Within r²SCAN, the (111) surface of LiIrAl2 (Fm-3m) is found to have a work function of 3.36 eV.
Within r²SCAN, SrNi2Al9(21-31) (P6/mmm, no. 191) (non-spin-polarized) is found to have a surface energy of 1.11 J/m2.
Sc8Sb4Se3 (C2/m, no. 12) was studied in r²SCAN, where its volume equals 24.1 Å³/atom.
Within HSEsol, ordered CdSnAs1.5P0.5 (C2, no. 5) is found to have a net moment of 0.00 μB/atom.
TaVW(102) (P4/nmm, no. 129) was studied in r²SCAN, where its work function equals 4.61 eV.
In24V7PO56 (Fmm2, no. 42) was studied in r²SCAN, where its volume equals 11.8 Å³/atom.
Within r2SCAN+rVV10, Ag2GaBSe4 (I-4, no. 82) is found to have a density of 5.88 g/cm³, an energy above competing phases of 24 meV/atom and a cohesive energy of 3.63 eV/atom.
dihafnium nitride(111) (P4_2/mnm, no. 136) was studied in RPA, on RPBE's structures, where its adsorption energy of CO in the RPA equals -3.52 eV.
Within r²SCAN, BaPd2In3 (Cmcm, no. 63) is found to have an energy of formation of -0.64 eV/atom.
MgSi(BO3)2 (R-3, no. 148) was studied in r²SCAN, where its energy of formation equals -2.78 eV/atom.
DyPtBi (F-43m, no. 216) was studied in revTPSS (remark: 4f moments left out), where its net moment equals 0.00 μB/atom.
Within r²SCAN, cubic strontium chromite is found to have a net moment of 0.00 μB/atom.
Within r²SCAN, RbTl3O5 (Pnma, no. 62) is found to have a bulk modulus of 61 GPa.
Within the study of a defect (r2SCAN+rVV10, against HSE06's band edges), Hg_In in InAl2As3 (Cc, no. 9) is found to have a defect's formation energy in mid-gap, under the growth that favours it of 0.42 eV and a defect's formation energy in mid-gap on its cheapest site, under the growth that favours it of 0.42 eV.
SrCu2As2(116) (I4/mmm, no. 139) was studied in r²SCAN, where its work function equals 3.81 eV.
Dy6IrO12 (R-3, no. 148) was studied in HSE (remark: 4f levels left out), where its theoretical band gap equals 1.99 eV.
AlB2-type yttrium diboride(11-22) was studied in r2SCAN+rVV10, where its work function equals 3.13 eV.
Bi8Se3(0001) (R-3m, no. 166) was studied in r2SCAN+rVV10, where its surface energy equals 0.26 J/m2.
α-diplatinum silicide(101) was studied in r²SCAN, where its adsorption energy of whole H2S in r2SCAN equals -0.66 eV.
Within r²SCAN, BaPdTeO6(10-12) (P312, no. 149) (remark: may be polar) is found to have a surface energy of 1.04 J/m2.
BeGeAs2(114) (I-42d, no. 122) was studied in r2SCAN+rVV10 (remark: may be polar), where its surface energy equals 1.18 J/m2.
YAg6Si2 (P4/mmm) was studied in r²SCAN, where its energy of the cheapest swap of two unlike atoms equals 1.06 eV.
Rh3Te4 (C2/m, no. 12) was studied in r²SCAN, where its density equals 8.75 g/cm³, its energy above competing phases equals -1 meV/atom, its cohesive energy equals 4.06 eV/atom and its states at Fermi level equals 0.41 per eV per atom.
Within r²SCAN, ScZr3Co2 (Cmme, no. 67) is found to have a shear modulus of 28 GPa and a Young's modulus of 77 GPa.
Within r2SCAN+rVV10, lithium ditungstate (P-1, no. 2) is found to have a net moment of 0.00 μB/atom.
Within r²SCAN, ZnMnTeO6 (P-31c) is found to have a net moment of 0.00 μB/atom.
Within r²SCAN, MoBe4Cd3Sn8P16 (I-4, no. 82) is found to have a volume of 22.3 Å³/atom.
Within r2SCAN+rVV10, Hf3Se2 (P6_3/mmc, no. 194) is found to have a bulk modulus of 133 GPa.
Within r2SCAN+rVV10, CaHg2Se2S (Cmc2_1, no. 36) is found to have a density of 5.90 g/cm³, an energy above competing phases of 179 meV/atom and a cohesive energy of 2.85 eV/atom.
Within an optimally tuned hybrid (PBE-based), LLGG garnet is found to have a tuned share of exact exchange at short range of 27.0 % and a spread of the Wannier function that it's tuned on of 1.36 Å².
The (110) surface of Th3Ga2 (P4/mbm) was studied in r²SCAN, where its surface energy equals 1.37 J/m2.
A dilute B solute in Zr2TiN3 (Immm) was studied in r²SCAN, where its heat of solution of B on N's site equals -0.53 eV, its heat of solution of B on N's site at saturation equals 0.66 eV and its change of volume by one atom of B on N's site equals 4.2 Å³.